First-principles data

| Compound | Symmetry | System | Method | Remark | Result | expt. |
|---|---|---|---|---|---|---|
| L12 AlCo3 | - | +3% biaxial strain in (001), no Poisson relaxation | SCAN | - | D(E) averaged from about 0.2 eV below to about 0.2 eV above EF 0.414 states/eV per atom; mean magnitude of the group velocity on the Fermi surface 3.578 10⁵ m/s; electron spin polarization in an energy window around EF -8.62 %; highest spin magnetic moment among all atomic sites 1.574 Bohr magnetons; E_strained − E_unstrained 23.09 meV per atom; average in-plane stress (tensile positive) 10.26 GPa | - |
| Ag6O6Se | R-3, No. 148 | -1% equibiaxial strain in (11-20) | DFT-PBEsol | - | D(E) averaged from about 0.4 eV below to about 0.4 eV above EF 0.224 states/eV per atom; E_strained − E_unstrained 0.777 meV per atom; average in-plane stress (tensile positive) -0.806 GPa | - |
| CHfSiTi | Pm, No. 6 | - | PET-OMAD-S (machine-learned potential) | - | bulk modulus K 162 GPa | - |
| CsCl-type CoFe | - | uniaxial [001] strain of +0.8% | mTASK | - | total magnetic moment per atom 2.47 μB/atom | unstrained CoFe (CuZn type, Pm-3m): saturation moment per atom 2.35 μB (0 K, ordered state) |
| C4Nb2TaTi | P3m1, No. 156 | - | HSEsol+SOC | doubtful | D(E) averaged from about 0.2 eV below to about 0.2 eV above EF 0.338 states/eV per atom | - |
| AgCuGa2W4 | Pm, No. 6 | - | hybrid DFT (HSE06) | - | cell volume per atom 15.6 Å³/atom | - |
| Br6PdTe2 | P-1, No. 2 | pressurized to 2 GPa | rVV10 | - | cell volume per atom 30.0 Å³/atom | - |
| Au2BiScSe4 | Amm2, No. 38 | - | WC | - | formation enthalpy -0.38 eV per atom | - |
| Al4Ir5Mn | P4/mmm, No. 123 | - | OFR2 | - | D(E) averaged from about 0.2 eV below to about 0.2 eV above EF 0.227 states/eV per atom; electron spin polarization in an energy window around EF 54.27 %; highest spin magnetic moment among all atomic sites 3.732 Bohr magnetons | - |
| Rb2S4SrZn2 | C2/m, No. 12 | - | DFT (LDA) | - | formation enthalpy -1.42 eV per atom | - |
| Ni2Ru3Y | P6/mmm, No. 191 | - | PET-OMat-S (machine-learned potential) | - | bulk modulus K 184 GPa | - |
| IrLa4PdSn8 | Cm, No. 8 | - | vdW-DF-cx | - | D(E) averaged from about 0.4 eV below to about 0.4 eV above EF 0.501 states/eV per atom | - |
| MgCdS2 | P3m1 | - | evGW0@r2SCAN | - | calculated electronic band gap 3.64 eV | - |
| GaPtZr | P-62m, No. 189 | - | DFT-PBEsol | - | cell volume per atom 17.3 Å³/atom | - |
| Cu4MgTa | F-43m, No. 216 | - | MS0 | - | cell volume per atom 13.3 Å³/atom | - |
| Ga2P2Se3Te3 | P2/m, No. 10 | - | rVV10 | - | D(E) averaged from about 0.2 eV below to about 0.2 eV above EF 0.336 states/eV per atom | - |
| strontium arsenide (Sr3As2) | Fdd2, No. 43 | - | hybrid DFT (HSE06) | - | me* 0.22 m_0 | - |
| GaSnTi6 | Pmm2, No. 25 | - | DFT-PBEsol | - | cell volume per atom 16.6 Å³/atom | - |
| F8InNb | Amm2, No. 38 | - | GW (G0W0@PBEsol) | - | calculated lowest direct bandgap 7.348 eV; median optical excitation energy 14.66 eV | - |
| Hg2Mg3Se5 | R3m, No. 160 | - | DFT (r2SCAN) | - | cell volume per atom 27.6 Å³/atom | - |
| MgAg2Zn | P4/mmm | on the lattice of MgAg2Sn | HISS | - | calculated electronic band gap 0.00 eV | - |
| Mo5NbW4 | P4/mmm, No. 123 | - | DFT (r2SCAN) | - | density ρ 13.57 g cm⁻³; ⟨dNN⟩ 2.740 Å; a-axis length 3.175 Å; c-axis length 15.88 Å; ⟨d⟩ from the W site to its 8 NNs 2.742 Å | - |
| Ti2IrPtNi2Zn2 | P-4m2 | - | SOGGA | - | cell volume per atom 13.2 Å³/atom | - |
| UNi5 | F-43m | +3% biaxial strain in the (001) plane | MACE-MPA-0 (machine-learned potential) | - | lowest optical-branch frequency at the BZ center (negative for an imaginary mode) 57.36 cm-1 | - |